DFT results

r2SCAN, of the electrons alone, at long wavelengths predicts that Br1 F4 I1 Pb3 (space group I4mm, tetragonal) has a birefringence δ of 0.244 and a refr. index of 2.170.